Simulation summary

Within r²SCAN-D4/SMD//B3LYP-D4 with 12 explicit outer waters, the reaction [NbF₄(OH)(H₂O)](aq) ⇌ [NbOF₄(H₂O)]⁻(aq) + H⁺(aq) (remark: the same calculation in ωB97M-V/SMD missed its lab check; the method's mean absolute error on like measurements is 2.6 log units; a species often fell apart among outer waters) is found to have an ionisation constant pKa at 25 °C of -3.1. Within HSE06 hybrid DFT, a complex of a F atom occupying an O lattice site and a Sn monovacancy in rutile SnO₂ (lowest-energy structure taken separately for each charge) (remark: not checked against measurements) is found to have a (2−/3−) charge transition level above the VBM of 2.14 eV, a pressure dependence of the (-2/-3) level above E_V, d(E_T − E_V)/dP of 7 meV/GPa and a pressure coefficient of E_C − ε(-2/-3) of 48 meV/GPa. Within ωB97M-V//ωB97X-D3(BJ), the gas-phase ligand exchange IrCp(CO)2 + AlCl3 → IrCl(CO)2 + AlCpCl2 is found to have an Eckart tunnelling correction κ for the highest-energy TS at 100 °C of 1, an Eckart tunnelling correction κ for the highest-energy TS at 200 °C of 1, an Eckart tunnelling correction κ for the highest-energy TS at 300 °C of 1 and an Eckart tunnelling correction κ for the highest-energy TS at 400 °C of 1. Within ωB97M-V//ωB97X-D3(BJ), NbO₂⁻ formation by electron attachment to gas-phase NbO₂Br with loss of a neutral bromine atom (remark: not checked against measurements; spin-contaminated) is found to have a thermodynamic threshold (T = 0 K) of 2.31 eV. A surface O atom (bonded to Si, and to Si of the adsorbate; 0.1 Å above the adsorbate-free surface's top heavy atom) beside the adsorbed product of the step O-SiMe2(NMe2)* + H2O → O-SiMe(NMe2)(OH)* + CH4 (earlier: SiMe2(NMe2)2 binds at O-H and loses NMe2 as HNMe2) on α-cristobalite SiO₂(101) surface with 4.9 single silanol groups per nm² (adsorbed at a surface density of 0.61 × 10¹⁴ per cm²) was studied in r²SCAN on r²SCAN+rVV10 geometries (remark: the product may have lower forms), where its net Bader charge of the oxygen atom in the ground state equals -1.63 e and its Bader charge on O in the core-hole state, including the charge of the hole equals -0.91 e. Within scalar-relativistic r²SCAN, a free pair of neutral argon and scandium atoms (lowest-energy spin-unrestricted solution found) is found to have an expectation value of S² at a separation of 0.2 Å of 3.75, an expectation value of S² at a separation of 0.25 Å of 0.75, an expectation value of S² at a separation of 0.3 Å of 0.75, an expectation value of S² at a separation of 0.35 Å of 0.75, an expectation value of S² at a separation of 0.4 Å of 0.75 and an expectation value of S² at a separation of 0.45 Å of 1.11. Within r²SCAN+rVV10, an inhibitor layer of imidazole (bound by imidazole → C3H3N2* + ½ H2) on bare Cu(111) surface (1.48 nm² supercell) (remark: this method missed its lab check on layers' densities and losses) is found to have a stepwise reaction energy per added molecule for a coverage increase from 0 to 0.7 molecules/nm² of -0.74 eV, a stepwise reaction energy per added molecule for a coverage increase from 0.7 to 1.3 molecules/nm² of -0.69 eV, a stepwise reaction energy per added molecule for a coverage increase from 1.3 to 2 molecules/nm² of -0.75 eV, a stepwise reaction energy per added molecule for a coverage increase from 2 to 2.7 molecules/nm² of -0.54 eV, a stepwise reaction energy per added molecule for a coverage increase from 2.7 to 3.4 molecules/nm² of -0.59 eV and a stepwise reaction energy per added molecule for a coverage increase from 3.4 to 4 molecules/nm² of -0.58 eV. Within optB88-vdW//rev-vdW-DF2, SiCl adsorbed on Rh(211) (surface cell area 1.07 nm²) is found to have an adsorbate formation energy, averaged over all adsorbates at 0.9/nm², with respect to SiH₄(g), HCl(g) and H₂(g) of -3.52 eV, an adsorbate formation energy, averaged over all adsorbates at 2.8/nm², with respect to SiH₄(g), HCl(g) and H₂(g) of -3.51 eV, an adsorbate formation energy, averaged over all adsorbates at 3.7/nm², with respect to SiH₄(g), HCl(g) and H₂(g) of -3.37 eV, an adsorbate formation energy, averaged over all adsorbates at 5.6/nm², with respect to SiH₄(g), HCl(g) and H₂(g) of -3.12 eV, an adsorbate formation energy, averaged over all adsorbates at 7.5/nm², with respect to SiH₄(g), HCl(g) and H₂(g) of -2.99 eV and an adsorbate formation energy, averaged over all adsorbates at 9.4/nm², with respect to SiH₄(g), HCl(g) and H₂(g) of -2.74 eV. the gas-phase reaction CH3NHCH2CH2N(CH3)CH3 → CH3N(CH3)CH2CH2NCH2 + H2 was studied in optB88-vdW//PBE0-D3(BJ) (remark: not checked against measurements), where its enthalpy of reaction at 298 K equals 80.7 kJ mol⁻¹. Within rev-vdW-DF2, scission of surface-bound Ti(HF)(NH)F₃ into surface-bound Ti(NH)F₃ and HF on the N/Ti termination of TiN(100) (remark: this method missed its lab check; freeing the products takes more than this barrier; a reactant or product has no intact minimum) is found to have a forward barrier E_a,fwd, referenced to the adsorbed reactant of 0.25 eV. Within transition-state theory on r²SCAN+rVV10, bis(ethylcyclopentadienyl)ruthenium adsorbed on a full inhibitor layer of aniline (bound by aniline + OH* → C6H6N* + H2O; 3.6 per nm²) on wurtzite CoO(0001) with 5.7 bridging OH per nm² (a model of cobalt's native oxide) (1.40 nm² cell, gas at 10 Pa) (remark: not checked against measurements; with estimated vibrations) is found to have a log10 of the equilibrium fractional coverage by the intact molecule at 250 °C, ignoring reactions of -7.9. Within ωB97M-V//r²SCAN+rVV10, MoCl5 adsorbed on a full inhibitor layer of bis(dimethylamino)dimethylsilane (bound by SiMe2(NMe2)2 + H* → SiC4H12N* + C2H7N; 2.3 per nm²), less one molecule per cell, on monoclinic ZrO₂(1̄11), hydroxylated (4.5 bridging OH per nm²) (1.33 nm² supercell) (remark: not checked against measurements; includes a rearrangement of the surface) is found to have a molecular ΔE_ads (negative for binding) of -3.94 eV. Within CCSD(T)//ωB97X-D3(BJ), the gas-phase ligand-exchange reaction SiF₄ + AlH₃ → SiHF₃ + AlH₂F (remark: not checked against measurements) is found to have an activation enthalpy at 298 K relative to the separated reactants on the singlet surface of -1.3 kJ mol⁻¹. Within r²SCAN+rVV10, the reaction PH3(g) → PH2* + H* (dissociative adsorption) at the two atoms of one dimer (bare Si and bare Si) on clean Si₀.₇₅Ge₀.₂₅(001)-(2×1) surface of a layer commensurate with the silicon lattice (−1.0% in-plane strain) (2.36 nm² surface cell) (remark: one random arrangement of the alloy) is found to have a change in activation energy on including ZPE, with the adsorbed state as the initial state of -0.09 eV, a zero-point energy correction to the transition-state energy relative to the separated reactants of 0.00 eV, a change in the pre-reaction adsorption energy on including ZPE of 0.09 eV and a ZPE contribution to the overall reaction energy, from the separated reactants to the product of 0.06 eV. Within r2SCAN meta-GGA, Fe3Al2Si4 [Cmcm] (r2SCAN structure, axes a < c < b) is found to have a ballistic conductance per unit area across the (001) plane of 0.0794 ×10¹⁵ S/m², a ballistic conductance per unit area across the (100) plane of 0.536 ×10¹⁵ S/m², a ballistic conductance per unit area across the (010) plane of 0.0842 ×10¹⁵ S/m², a ballistic conductance per unit area across the (110) plane of 0.514 ×10¹⁵ S/m², a ballistic conductance per unit area across the (101) plane of 0.505 ×10¹⁵ S/m² and a ballistic conductance per unit area across the (011) plane of 0.0822 ×10¹⁵ S/m². CH₃CHOH* → CH₂CHOH* + H* on W(110) was studied in harmonic transition-state theory on r²SCAN+rVV10//rev-vdW-DF2 (remark: the same calculation in rev-vdW-DF2 missed its lab check on barriers), where its 200 °C forward rate constant, log10(k/s⁻¹) equals 10.6, its 300 °C forward rate constant, log10(k/s⁻¹) equals 11.0, its 400 °C forward rate constant, log10(k/s⁻¹) equals 11.2 and its log10 k_b (s⁻¹ per site, unit coverages) at 300 °C equals 3.0. the gas-phase dissociation PO(OMe)2⁻ → PO(OMe)⁻ + OCH3 was studied in ωB97M-V//ωB97X-D3(BJ) (remark: not checked against measurements), where its dissociation energy at 0 K equals 3.86 eV. A vacancy of B in h-BN [P63/mmc] (at the measured lattice, charge -2, spin 1/2, about Cs symmetry, nucleus: B with 3 N at 1.43 to 1.45 Å, 3.78 Å from the atom with the most spin, mean of 2 alike) was studied in r²SCAN on HSE06 geometries (remark: in a test radical the isotropic part was over 25% off the all-electron value), where its isotropic component of the boron-11 hyperfine interaction equals 2.37 MHz and its axial part b of the boron-11 hyperfine tensor (where A∥ = a + 2b) equals 0.57 MHz. The reaction La* + F* + H2O(g) → La(OH)* + HF(g) at a top La atom (originally bonded to 9 F) on (0001) surface of LaF₃ (1.33 nm² surface cell) was studied in rev-vdW-DF2//r²SCAN+rVV10 (remark: not checked against measurements), where its ΔE of ligand uptake equals 0.58 eV. zinc blende AlN with Cr on 25% of the cation sites (stress-free, one quasi-random Al36Cr12N48 cell) was studied in r²SCAN+rVV10 (remark: not checked against measurements; an electronic state is unsure), where its a-axis lattice parameter equals 4.396 Å. a free pair of neutral phosphorus and niobium atoms (lowest-energy spin-unrestricted solution found) was studied in scalar-relativistic r²SCAN, where its expectation value of S² at a separation of 0.2 Å equals 0.00, its expectation value of S² at a separation of 0.25 Å equals 2.00, its expectation value of S² at a separation of 0.3 Å equals 2.00, its expectation value of S² at a separation of 0.35 Å equals 2.00, its expectation value of S² at a separation of 0.4 Å equals 2.00 and its expectation value of S² at a separation of 0.45 Å equals 0.00. the CsCl-type NiAl(110) / CsCl-type RhAl(110) junction (layers bottom-up, max. strain 2%, close-packed directions parallel) was studied in r2SCAN meta-GGA (remark: an idealized interface), where its interlayer spacing (between the lower NiAl and the upper RhAl) equals 2.07 Å, its shortest Al-Al distance (between the lower NiAl and the upper RhAl) equals 2.93 Å, its closest contact between aluminum in the NiAl below and rhodium in the RhAl above equals 2.58 Å, its closest contact between nickel in the NiAl below and aluminum in the RhAl above equals 2.48 Å and its closest contact between nickel in the NiAl below and rhodium in the RhAl above equals 2.91 Å. Within optB88-vdW//rev-vdW-DF2, CH₃N(C)CH₂CH₂N* dissociation into CH₃NCH₂CH₂N* and C* on the Al/Ni-terminated NiAl(110) surface (remark: not checked against measurements) is found to have a reaction energy at infinite separation of the adsorbed species of 0.05 eV. Within HSE06 hybrid DFT, a Mn atom occupying a Hf lattice site in HfZrO₄ [Pc] (μ_tot(q = -1) = 4 μB, μ_tot(q = -2) = 5 μB) is found to have a ΔQ in the one-dimensional configuration coordinate diagram (-1/-2) of 2.79 amu^½ Å and a maximum displacement of any atom between the q = -1 and q = -2 geometries of 0.21 Å.